DFT results

Within r2SCAN+rVV10 shifted to the HSE06 gap, Ba4 Sb4 Si1 (No. 137) is found to have a long-wavelength refractive index of 3.20, an optical dielectric constant of 10.3, an optical constant n at 589 nm of 3.48, an optical anisotropy Δn in the long-wavelength limit of 0.087, a double refraction for 589 nm light of 0.182 and an absorption threshold for vertical transitions at α = 1 μm⁻¹ of 1.02 eV.
Within DFT (r2SCAN), Ca1 In9 Ir2 (No. 191) is found to have a Bader volume averaged over Ca sites of 19.3 Å^3, a Bader volume averaged over Ir sites of 23.2 Å^3 and a Bader volume averaged over In sites of 24.8 Å^3.
Au1 C2 Nb4 Se1 (No. 187) was studied in DFT (r2SCAN), where its Bader volume averaged over Nb sites equals 12.8 Å^3, its Bader volume averaged over Au sites equals 23.9 Å^3, its Bader volume averaged over C sites equals 11.7 Å^3 and its Bader volume averaged over Se sites equals 20.6 Å^3.
Li3RaSb2 (C2/m) was studied in r2SCAN+rVV10, where its average net Bader charge per Li atom equals 0.86 e, its average net Bader charge per Ra atom equals 1.31 e and its average net Bader charge per Sb atom equals -1.95 e.
Within DFT (r2SCAN), Ag2 Cu1 Zn1 (No. 44) is found to have a R at λ = 450 nm of 64 %, a R at λ = 550 nm of 90 %, a R at λ = 633 nm of 93 % and a R at λ = 650 nm of 93 %.
Within DFT (r2SCAN), CaNbN2 (R-3m) is found to have a R at λ = 450 nm of 35 %, a R at λ = 550 nm of 28 %, a R at λ = 633 nm of 20 % and a R at λ = 650 nm of 19 %.
Sb2XeF12 (P21) was studied in hybrid DFT (HSE06), where its calculated electronic band gap equals 4.66 eV.
Within DFT (r2SCAN), SrPu2H8 (C2/m) is found to have a 6d-projected electron count per Pu site in the occupied bands of 2.2, a normalized first moment of the occupied Pu 6d projected density of states about the VBM of -3.74 eV, a 5f-projected electron count per Pu site in the occupied bands of 5.3, a normalized first moment of the occupied Pu 5f projected density of states about the VBM of -0.77 eV, a 1s-projected electron count per H site in the occupied bands of 1.1 and a normalized first moment of the occupied H 1s projected density of states about the VBM of -3.61 eV.
Within DFT (r2SCAN), In1 Mg2 Pd3 Y3 (No. 38) is found to have an Y 4d contribution to N(EF) in states per eV per Y atom of 1.06, a Pd 4d contribution to N(EF) in states per eV per Pd atom of 0.15, an In 5s contribution to N(EF) in states per eV per In atom of 0.045 and an In 5p contribution to N(EF) in states per eV per In atom of 0.77.
Within DFT (r2SCAN), Ca1 N1 Ni1 Si1 (No. 129) is found to have an unscreened Drude plasma energy of 3.48 eV, a minimum unscreened plasma energy over polarizations of 2.54 eV, a first (lowest) plasmon energy of 11.94 eV, an interband transition threshold of 0.46 eV, a solar absorptance αs (opaque) of 62 % and a daylight transmission at 10 nm thickness of 50 %.
Within DFT (r2SCAN), rubidium bichromate (No. 15) is found to have a NN Cr–O separation of 1.60 Å and a NN Rb–O separation of 2.89 Å.
Within DFT (r2SCAN), Mg1 Pd7 Pt4 (No. 2) is found to have an E_form of -0.21 eV atom⁻¹.
Within DFT (r2SCAN), Ni5CuSb2 (I4/mmm) is found to have an average net Bader charge per Ni atom of -0.10 e, an average net Bader charge per Cu atom of 0.03 e and an average net Bader charge per Sb atom of 0.22 e.
Within DFT (r2SCAN), Ca3Pt (Pnma) is found to have a Bader volume averaged over Ca sites of 20.5 Å^3 and a Bader volume averaged over Pt sites of 59.9 Å^3.
Cr2 Cs1 O8 Pm1 (No. 164) was studied in DFT (r2SCAN) (remark: 4f levels left out), where its calculated electronic band gap equals 2.98 eV.
Al1 Au2 Sn2 (No. 36) was studied in DFT (r2SCAN), where its CIELAB lightness L* equals 82, its CIELAB a* (+ red, − green) equals 0.00, its CIELAB b* (+ yellow, − blue) equals 2 and its C*ab equals 2.
Within DFT (r2SCAN), MgHf3Mn2 (P4/mmm) is found to have a Bader volume averaged over Mg sites of 10.6 Å^3, a Bader volume averaged over Hf sites of 19.2 Å^3 and a Bader volume averaged over Mn sites of 19.0 Å^3.
V2Ni2Pd (P4/mbm) was studied in DFT (r2SCAN), where its Vzz(V) equals 2.80 ×10²¹ V/m², its V quadrupolar asymmetry parameter ηQ equals 0.56, its V quadrupolar coupling constant CQ (absolute value) equals 3.52 MHz, its highest pure quadrupole resonance frequency of vanadium equals 0.730 MHz, its Vzz(Ni) equals 2.26 ×10²¹ V/m² and its Ni quadrupolar asymmetry parameter ηQ equals 0.29.
Al2 Co3 Ir1 Mn2 (No. 115) was studied in DFT (r2SCAN), where its shear modulus of elasticity equals 118 GPa, its Young's modulus E equals 296 GPa, its ν equals 0.26, its theoretical density equals 9.20 g cm⁻³, its bulk modulus equals 202 GPa and its universal anisotropy factor AU equals 0.80.
Fe1 Ni1 Te2 (No. 115) was studied in r2SCAN+rVV10, where its Vzz(Te) equals 19.1 ×10²¹ V/m² and its Te quadrupolar asymmetry parameter ηQ equals 0.27.
Within r2SCAN+U, Fe3 O13 P3 Zn1 (No. 11) is found to have a Vzz(Zn) of -8.44 ×10²¹ V/m², a Zn quadrupolar asymmetry parameter ηQ of 0.24, a Zn quadrupolar coupling constant CQ (absolute value) of 24.9 MHz and a highest pure quadrupole resonance frequency of zinc of 7.38 MHz.
Within r2SCAN+rVV10, Cs2 Fe1 Ni1 S4 (No. 70) is found to have a mean atomic volume of 28.2 Å3/atom.
Al1 Zn2 Zr3 (No. 123) was studied in DFT (r2SCAN), where its elastic stiffness C11 equals 128 GPa, its elastic stiffness C12 equals 89.9 GPa, its elastic stiffness C13 equals 104 GPa, its elastic stiffness C33 equals 128 GPa, its elastic stiffness C44 equals 85.0 GPa and its elastic stiffness C66 equals 53.8 GPa.
Ca3 N6 Ta1 Zr2 (No. 12) was studied in DFT (r2SCAN), where its bulk modulus B equals 187 GPa.
Within DFT (r2SCAN), Ca1 Cu3 F12 Li4 (No. 204) is found to have a convex hull distance ΔE_hull of 8 meV atom⁻¹, an E_coh per atom of 4.26 eV atom⁻¹ and a theoretical density of 4.11 g cm⁻³.
Ag1 Mn2 Se4 Sn1 (No. 121) was studied in r2SCAN+rVV10, where its bulk modulus B equals 50 GPa.
Within r2SCAN+rVV10, Cr1 Sb1 Te3 (No. 62) is found to have a NN Cr–Te separation of 2.71 Å and a NN Sb–Te separation of 2.88 Å.
Within DFT (r2SCAN), W5MnIr6 (Immm) is found to have a density of states at the Fermi energy of 0.42 per eV per atom.
Ga3 Mn1 Ti4 (No. 25) was studied in DFT (r2SCAN), where its Curie point Tc equals 546 K, its mean-field ordering temperature equals 844 K, its Weiss temperature θW equals 844 K and its magnon band width equals 508 meV.
Ag1 Bi1 Se3 Sn1 (No. 11) was studied in r2SCAN shifted to the HSE06 gap+SOC, where its long-wavelength refractive index equals 4.27, its optical dielectric constant equals 18.3, its optical constant n at 589 nm equals 4.65, its optical anisotropy Δn in the long-wavelength limit equals 0.778, its double refraction for 589 nm light equals 0.294 and its absorption threshold for vertical transitions at α = 1 μm⁻¹ equals 1.06 eV.
C8H20Cl4CuN2O4 (No. 14) was studied in r2SCAN+rVV10, where its saturation magnetic polarisation Js equals 0.030 T.
Within DFT (r2SCAN), Au1 Hf1 Pd6 (No. 123) is found to have a Pd–Pd nearest-neighbor distance of 2.78 Å, a NN Hf–Pd separation of 2.79 Å and a NN Pd–Au separation of 2.81 Å.